Simulation summary

RbAlF4 (P4/mbm) by r2SCAN+rVV10 -> E_f -3.7 eV/atom
Ca3LaHf4O12 (Pm) by r²SCAN -> E_f -3.6 eV/atom
BrPSSeZn4 (#82) by HSE06 -> E_f -0.7 eV/atom
BaHLuO2 (#19) by r²SCAN -> E_f -2.7 eV/atom
KIn5Sb5 (R-3m) by r2SCAN+rVV10 -> E_f -0.2 eV/atom
GeO4Ti (#65) by r2SCAN+rVV10 -> E_f -2.6 eV/atom
Mo2NiS14W5 (#1) by r2SCAN+rVV10 -> E_f -0.9 eV/atom
AlPt4Zn3 (#123) by r²SCAN -> E_f -0.8 eV/atom
Sm4IrGa12 (Im-3m) by r²SCAN -> E_f -0.7 eV/atom
Ge3O9Sb2 (#176) by HSEsol -> E_f -1.6 eV/atom
As2NiRb2 (#63) by r²SCAN -> E_f -0.5 eV/atom
tantalum(V) oxide (#225) by HSE06 -> E_f -2.8 eV/atom [observed: Ta2O5 (β): formation enthalpy = -489 kcal/mol, or -3.029 eV/atom (powder, 298.15 K, combustion bomb calorimetry)]